Simulation summary

the He–B pair (neutral atoms, isolated) (state: lowest found, energy reference: free atoms) was studied in scalar-relativistic LDA (remark: not checked against measurements), where its interaction potential at an internuclear distance of 2 Å equals 0.084 eV, its interaction potential at an internuclear distance of 2.2 Å equals 0.014 eV, its interaction potential at an internuclear distance of 2.4 Å equals -0.015 eV and its interaction potential at an internuclear distance of 2.6 Å equals -0.024 eV.

the reaction Al(Me-amd)Cl2* → AlCl2* + Me-amd* on Al-terminated RuAl(100) (Me-amd: N,N'-dimethylacetamidinate) was studied in r²SCAN+rVV10//rev-vdW-DF2 (remark: the same calculation in rev-vdW-DF2 missed its lab check), where its activation energy from the adsorbed reactant equals 1.76 eV and its transition-state energy referenced to the vapor-phase reactant equals -0.71 eV.

the short-circuited NbN(111)/wz-Al0.67Sc0.33N(0001)/NbN(111) heterostructure with each electrode terminated by its N plane (8 cation layers thick, ordered alloy with minority cations in zigzag chains, rock-salt NbN strained to match the film, abrupt interfaces, single domain) was studied in PBEsol in Quantum ESPRESSO on r²SCAN+rVV10 geometries (remark: not checked against measurements; the electrode is strained by up to 5.0%; an electrode reconstructed), where its out-of-plane E-field in the film (negative if depolarizing) equals -0.6 MV/cm.

an unsupported ultrathin film of alpha-phase Al2O3 (corundum, R-3c) consisting of 7 cation layers parallel to (0001) (indexed on a 4.8 × 4.8 × 13.0 Å cell, 2×2 cell, bare, doped with 1 Y for Al per 78 Å² cell, dopants in the second cation layer) was studied in one-shot HSE06 on r²SCAN+rVV10 orbitals and geometries (remark: not checked against measurements), where its solution energy (taking up bixbyite Y2O3 and giving off corundum) equals 2.511 eV per Y.

a shorted capacitor of tetragonal (P4mm) PbTiO3 (001) between RuO2-ended SrRuO3(001) electrodes (17 cation planes thick, ending in PbO, cubic perovskite SrRuO3 strained to fit the film, abrupt single-domain model, with Sr in place of all the outermost cations at its top interface, polarized toward the top interface, planes counted from the interface that the polarization points away from) was studied in r²SCAN+rVV10 (remark: not checked against measurements), where its avg. cation Bader charge, cation plane no. 1 equals 1.45 e, its avg. cation Bader charge, cation plane no. 2 equals 2.31 e, its avg. cation Bader charge, cation plane no. 3 equals 1.44 e, its avg. cation Bader charge, cation plane no. 4 equals 2.32 e, its avg. cation Bader charge, cation plane no. 5 equals 1.44 e and its avg. cation Bader charge, cation plane no. 6 equals 2.32 e.

Within HSE06+D3(BJ)//r²SCAN+rVV10, a 2-atom Rh cluster on β-Si3N4(10-10) with 4.5 NH2 and 4.5 NH per nm² (most favorable adsorption geometry found, cluster unreacted with the surface) (remark: the same calculation in r2SCAN+rVV10 missed its lab check; an atom lies within the surface; may include a change of the surface itself) is found to have an Eb/n relative to isolated adatoms (positive = attractive) of 0.21 eV and a reaction energy for cluster(N) → cluster(N−1) + isolated adatom, all adsorbed of 0.42 eV.

An ordered monolayer of the thiol C12H26S (R-SH → RS* + ½ H2, R = dodecyl) on bare Mo(110) was studied in BEEF-vdW on rev-vdW-DF2 geometries (remark: this kind of calculation missed its lab check), where its optimal packing density among 3.58, 4.09 and 4.77 (lowest energy per molecule) equals 3.58 molecules/nm².

SrSnO3 crystallized in a perovskite lattice (epitaxial (110) film, in-plane biaxial strain of +2%, orthorhombic Pnma, pseudocubic cell with a ≤ b) was studied in PBEsol (remark: the same calculation in r2SCAN+rVV10 missed its lab check; r2SCAN+rVV10 missed a lab check of how strain shifts anatase's soft mode), where its soft TO mode frequency for E ∥ a equals 144 cm^-1, its b-axis soft-mode frequency equals 144 cm^-1, its soft-mode wavenumber along c equals 116 cm^-1, its proportion of the ionic dielectric response along a arising from the soft phonon equals 0.10, its proportion of the ionic dielectric response along b arising from the soft phonon equals 0.10 and its relative weight of the soft mode in the phonon part of the permittivity (E ∥ c) equals 0.13.